Q: What does PBE give for PdCo3GeSi3 (R3, #146) (+2% biaxial strain in the (0001) plane, other dimensions held)?
A: The electronic density of states near the Fermi level (within about 0.2 eV) is 0.451 states/eV per atom, the strain energy is 10.57 meV atom⁻¹ and the avg. in-plane stress (+ = tension) is 6.400 GPa.

Task: estimate the PBE+D3(BJ) result for BiTe (F-43m).
Answer: electronic density of states near the Fermi level (within about 0.2 eV) 0.828 states/eV per atom, average Fermi velocity 6.167 10⁵ m/s and relative energy E_rel (reference: P-3m1 structure) 500.6 meV atom⁻¹